{"formula": "(100)-oriented Si0.5Ge0.5 in the 2×1 dimer reconstruction with one chemisorbed H at every dimer atom", "case": "O atom (in O3Ru; bonded to Ru; one of 2 alike) of reacted RuO4 (split into O3Ru (on Ge and Si) and O (on Si)), coverage 0.82 per nm²", "xc": "r2SCAN on r2SCAN+rVV10 geometries", "remark": "one random arrangement of the alloy; other products may be lower; less sure, as electrons probably drifted into a level that the hole pulls down", "atoms-in-molecules (AIM) charge on O with the core vacancy present and its charge counted [e]": -0.54, "Bader electron gain ΔN of the adsorbate in response to core ionization (overestimates the transferred charge)": 0.72}
{"formula": "silicon (100)-(2×1) with a single hydrogen on each dimer atom", "case": "etch step H2O2(g) → H2O (near the surface, with no covalent bond to it) + O (on its neighbour Si and a further Si), with the surface's Si-Si parted (the first reaction of H2O2 near the Ge-Si back bond of (*Si)2(*SiH)GeH; Ge in place of the reacting Si atom), 1.18 nm² cell", "xc": "HSE06-D3(BJ)//r2SCAN+rVV10 with a ωB97M-V cluster correction", "remark": "not checked against measurements", "E_ads before reaction (negative = bound) [eV]": -0.25, "ΔE from the separated reactants to the product [eV]": -5.06}
{"formula": "amorphous indium gallium zinc oxide with an atomic ratio of In:Ga:Zn = 2:1:1", "case": "Zn atom (neighbours O at 1.95, 1.99 and 2.07 Å; H at 1.61 Å; nearest metal Zn at 2.79 Å; 1.61 Å from the defect) at interstitial H (charge -1; as H on metal; nearest metals Zn at 1.6 Å, In at 2.1 Å, Ga at 2.7 Å, Zn at 2.8 Å and In at 3.2 Å)", "xc": "r2SCAN", "remark": "not checked against measurements; a learned potential made the glass; usually not the lowest form at this charge; without the cell's charged background, about 0.2 eV higher per unit of positive charge; with the core hole its sign may differ", "initial-state Zn 1s core-level binding energy shift relative to the Zn average in the defect-free film [eV]": 0.31, "initial-state chemical shift of the Zn 1s XPS binding energy from the same atom's defect-free value [eV]": 0.21}
{"formula": "beta-Si3N4", "case": "substitutional Ag impurity at the Si site, net spin 4 μB at charge +1 and 3 μB at charge 0", "xc": "HSE06", "remark": "the spin is unsure", "transition level ε(+1/0) measured from the VBM [eV]": 0.19, "transition level ε(+1/0) measured down from the CBM [eV]": 5.58}
{"formula": "Mo(CO)6 adsorbed on fluorinated monoclinic HfO2(001) with 7.6 bridging F per nm²", "case": "coverage 0.95 per nm², intact", "xc": "r2SCAN+rVV10", "remark": "one of several forms of this termination; the surface is metastable, as it has a lower form", "energy cost of deforming the surface to its adsorbed geometry [eV]": 0.13, "ΔE_def of the adsorbate [eV]": 0.04, "interaction term of the adsorption energy, with adsorbate and surface in their deformed geometries [eV]": -1.15, "nonlocal dispersion contribution to the adsorption energy [eV]": -0.51}
{"formula": "cubic Al", "sg": "Fm-3m", "case": "Ni_Al at the unstable stacking fault along the 1/6[11-2] slip path on (111)", "xc": "r2SCAN", "remark": "not checked against measurements", "ΔE_seg (site adjacent to the fault plane, nearest position, negative = segregation favored) [eV]": -0.015, "minimum segregation energy among sites near the fault, negative if attractive [eV]": -0.032, "change in fault energy per 1% of sites, estimated for a dilute random solid solution [mJ/m²]": 0.3}
{"formula": "cubic GaSb", "sg": "F-43m", "case": "Sn substituting for Sb at the (110) antiphase boundary, charge -1", "xc": "r2SCAN (VASP)", "remark": "not checked against measurements", "ΔE_seg (site adjacent to the fault plane, nearest position, negative = segregation favored) [eV]": -0.219}
{"formula": "C-type Sc2O3", "case": "H interstitial, charge -1, atom: Sc with 6 O at 2.03 to 2.13 Å, 4.1 Å from the defect", "xc": "HSE06 ΔSCF on r2SCAN geometries", "remark": "such values missed their lab check, which had only other elements", "Sc 2p core-level shift relative to the same site in the perfect crystal [eV]": -0.37, "Sc 2p core-level shift with respect to the site-averaged pristine bulk value [eV]": -0.28}
{"formula": "unsupported (010) nanosheet comprising 6 cationic layers of orthorhombic Pca21-Hf0.5Zr0.5O2", "case": "polar axis c, Hf and Zr in alternate planes, with 3 H2O taken up on each face per 27 Å² cell", "xc": "one-shot HSE06 on r2SCAN+rVV10 orbitals and geometries", "remark": "this method missed its lab check; some molecules are loosely bound and turn easily; sensitive to the arrangement of H; the k-mesh can miss a band edge", "bulk-referenced ionization potential (average of the two surfaces) [eV]": 7.08}
{"formula": "polar orthorhombic Hf0.5Zr0.5O2 whose cation sites are 3.12% La and 3.12% Y, with 1.56% of the O sites vacant to compensate", "case": "stress-free, one quasi-random Hf15Zr15LaYO63 cell", "xc": "r2SCAN", "orientationally averaged static dielectric constant, clamped cell": 24.1, "εa at fixed strain (static, long axis)": 21.1, "clamped static relative permittivity along b": 25.3, "ε33^S (static, polar axis c)": 25.8}
{"formula": "Hf0.5Zr0.5O2 in the tetragonal P42/nmc structure with Ga replacing 6.25% of the cations, charge-balanced by vacancies on 1.56% of the O sites", "case": "clamped to the polar phase's (111) plane at -1% biaxial strain, in its own lowest orientation, one quasi-random Hf15Zr15Ga2O63 cell", "xc": "LDA", "remark": "the same calculation in r2SCAN+rVV10 missed its lab check; the tetragonal cell is distorted, and is tetragonal only on average", "orientationally averaged static dielectric constant, clamped cell": 37.5, "strain-clamped static relative permittivity normal to the film, c axis at about 55° to the normal": 39.3, "lowest principal static dielectric constant at constant strain": 20.1, "intermediate principal static dielectric constant at constant strain": 45.0, "largest principal static dielectric constant at fixed strain": 47.4}
{"formula": "oxygen vacancy in amorphous In–Zn–O (In:Zn = 1:1)", "case": "162-atom sample no. 5, Fermi level at the conduction band minimum, against ½O2", "xc": "r2SCAN", "remark": "a learned potential made the glass; not checked against measurements", "site-minimum formation energy, charge 0 [eV]": 2.72}
{"formula": "Sb_Rh defect 1.8 Å below the Rh(100) surface", "xc": "RPBE on rescaled rev-vdW-DF2 geometries", "remark": "the same calculation in rev-vdW-DF2 missed its lab check on pure metals", "substitution energy of Sb for Rh (Sb referenced to gas-phase SbH3 minus 3/2 H2, Rh to solid Rh) [eV]": -1.46, "segregation energy ΔE_seg referenced to a like site 3.7 Å beneath the surface (negative values favour this site) [eV]": -0.15}
{"formula": "the gas-phase dissociation PI3⁻ → PI2⁻ + I", "xc": "ωB97M-V//ωB97X-D3(BJ)", "remark": "not checked against measurements", "energy change on dissociation at 0 K [eV]": 1.65}
{"formula": "bare Ge(100), with buckled dimers (p(2×2))", "case": "PCl3 adsorbed, 1.28 nm² cell", "xc": "optB88-vdW//r2SCAN+rVV10", "remark": "not checked against measurements", "energy change on adsorption of the intact molecule (negative if bound) [eV]": -0.78}
{"formula": "AlN (wurtzite), Ca content 8.33% and Si content 8.33% of cation sites", "case": "(0001) film at 0% biaxial strain, one quasi-random Al40Ca4Si4N48 cell", "xc": "PBEsol", "remark": "not checked against measurements", "open-circuit LA velocity along c, vL^D [km/s]": 10.16}
{"formula": "the gas-phase reaction Ru(CH2CHCHCH2)(PhEt) → Ru(PhEt) + CH2CHCHCH2", "case": "PhEt: ethylbenzene", "xc": "ωB97M(2)//PBE0-D3(BJ)", "remark": "not checked against measurements; far from the other functionals", "enthalpy change for the reaction at 298 K [kJ/mol]": 400.3}
{"formula": "gas-phase dissociation CH2FCH=CH2 → C2H3 + CH2F", "case": "parent molecule: 3-fluoropropene", "xc": "r2SCAN-D4//ωB97X-D3(BJ)", "remark": "not checked against measurements", "ΔE_diss(0 K) [eV]": 3.98}
{"formula": "amorphous In-Ga-Zn oxide (In:Ga:Zn = 1:3:2)", "case": "O atom (neighbours Ga at 1.81 Å (which has 4 O), Ga at 1.82 Å (4 O); 3.42 Å from the defect) at an O vacancy holding one H (charge -1; as H on metal; the missing O was bonded to 1 In, 1 Ga and 1 Zn; nearest metals Zn at 1.5 Å, Ga at 1.6 Å, In at 2.4 Å, Ga at 3.1 Å and Zn at 3.3 Å)", "xc": "LAK ΔSCF on r2SCAN geometries", "remark": "not checked against measurements; a learned potential made the glass; the structure isn't a minimum in HSE06; metals trap two of the electrons, and in HSE06 such forms are almost never as stable as charge +1; without the cell's charged background, about 0.2 eV higher per unit of positive charge", "EB(O 1s) − ⟨EB(O 1s, defect-free film)⟩ [eV]": -0.64}
{"formula": "TiN (100), bare", "case": "reaction WCl5 → WCl4* + Cl* at a full inhibitor layer of aniline (bound by aniline → C6H6N* + ½ H2; 4.5 per nm²), 1.78 nm² cell", "xc": "r2SCAN+rVV10", "remark": "not checked against measurements", "reaction energy to the adsorbed products, relative to the separated reactants [eV]": -0.55}
{"formula": "the gas-phase dissociative ionization e⁻ + RuCp(SiH3)(CO)2 → Ru(SiH3)(CO)2⁺ (rearranged) + Cp + 2 e⁻", "xc": "B2GP-PLYP-D3(BJ)//ωB97X-D3(BJ)", "remark": "not checked against measurements", "thermochemical threshold at 0 K [eV]": 11.94}
{"formula": "gas-phase dissociative electron attachment e⁻ + SiMe2(OH)2 → SiMe(OH)2 + CH3⁻", "xc": "B2GP-PLYP-D3(BJ)//ωB97X-D3(BJ)", "remark": "not checked against measurements", "thermochemical threshold at 0 K [eV]": 4.01}
{"formula": "orthorhombic SrIn", "sg": "Fdd2", "case": "r2SCAN structure, axes c < a < b", "xc": "r2SCAN+SOC", "remark": "its Fermi surface is small, so slight doping could change this greatly", "average Fermi velocity [×10⁵ m/s]": 2.69}
{"formula": "breakdown of CH3C(CH)CH already adsorbed on Al/Ir-terminated IrAl(110) into CH3CCH* and CH*", "xc": "harmonic transition-state theory on optB88-vdW//rev-vdW-DF2", "remark": "the same calculation in rev-vdW-DF2 missed its lab check on barriers", "log10 k_fwd (s⁻¹) at 200 °C": -2.0, "log10 k_fwd (s⁻¹) at 300 °C": 0.4, "log10 k_fwd (s⁻¹) at 400 °C": 2.1, "log10(k_rev/s⁻¹) at 300 °C, per site at unit coverages": 1.9}